First-principles data

[r²SCAN+U+rVV10] MnNbI6 [Pnnm, orthorhombic]: crystal density = 5.14 g cm⁻³, decomposition energy (negative if stable) = 29 meV/atom
[r2SCAN] CaRu4O8 [I4/m, tetragonal]: crystal density = 6.95 g cm⁻³, E_coh = 5.27 eV per atom, DOS at the Fermi level = 0.373 per eV per atom
[r²SCAN+U] MnGeO4 [Pmn2_1, orthorhombic]: crystal density = 5.71 g cm⁻³, decomposition energy (negative if stable) = -1 meV/atom
[r2SCAN] BaTh2S4 [I-42d, tetragonal]: crystal density = 7.10 g cm⁻³, decomposition energy (negative if stable) = 172 meV/atom, E_coh = 5.81 eV per atom, DOS at the Fermi level = 0.78 per eV per atom
[PBE] Cs3PdAu [Pnma]: crystal density = 4.77 g cm⁻³, decomposition energy (negative if stable) = 51 meV/atom, E_coh = 1.86 eV per atom
[r2SCAN] V3NiH8 [Pm-3m, cubic]: crystal density = 4.76 g cm⁻³, decomposition energy (negative if stable) = 34 meV/atom, E_coh = 3.29 eV per atom, DOS at the Fermi level = 0.23 per eV per atom
[r2SCAN] PbMnO(BO3) [Pnma, orthorhombic]: crystal density = 6.43 g cm⁻³, decomposition energy (negative if stable) = -24 meV/atom, E_coh = 5.46 eV per atom
[r2SCAN] UGeAs [P4/nmm, tetragonal]: crystal density = 9.80 g cm⁻³, E_coh = 4.73 eV per atom, DOS at the Fermi level = 0.851 per eV per atom
[r²SCAN+U+rVV10] CdNi2O4 [I4_1/amd, tetragonal]: crystal density = 6.42 g cm⁻³, decomposition energy (negative if stable) = 33 meV/atom
[r2SCAN] AgCuF5 [P-1, triclinic]: crystal density = 4.79 g cm⁻³, E_coh = 3.12 eV per atom
[r2SCAN] Fe2O3 [Cm, monoclinic]: crystal density = 4.86 g cm⁻³, decomposition energy (negative if stable) = 63 meV/atom, E_coh = 5.20 eV per atom; vs expt.: Fe2O3 (hematite, R-3c): density 5.26 g/cm³ (from specific gravity); Fe2O3 (hexagonal, R-3c): cohesive energy 4.9479 eV per atom (0 K)
[rev-vdW-DF2] LuSCl [Pmmn, orthorhombic]: crystal density = 5.30 g cm⁻³, decomposition energy (negative if stable) = -9 meV/atom